Simulation summary

NaV2O4 in C2/c was studied in derived from Berry phases for the Born charges (r²SCAN+U), where its maximum principal-axis Born charge Z* for V equals 6.44 e.

SrV4O9 in P4/n was studied in derived from Berry phases for the Born charges (r²SCAN+U), where its maximum principal-axis Born charge Z* for V equals 3.73 e.

Within derived from Berry phases for the Born charges (r²SCAN+U), vanadium monoxide in Pmmn is found to have a maximum principal-axis Born charge Z* for V of 2.22 e.

Al2VO5 in Cmcm was studied in derived from Berry phases for the Born charges (r²SCAN+U), where its maximum principal-axis Born charge Z* for V equals 6.09 e.

Within derived from Berry phases for the Born charges (r²SCAN+U), In2V2O7 in C2/m is found to have a maximum principal-axis Born charge Z* for V of 5.32 e.

Within derived from Berry phases for the Born charges (r²SCAN+U), LiV2O5 in Pmn2_1 is found to have a maximum principal-axis Born charge Z* for V of 5.22 e.